Formula	Symmetry	Method	Volume [Å³ per atom]
Pb2OSe	P4/nmm	PBEsol	24.0
RaO (radium oxide)	P63/mmc	HSE06	22.5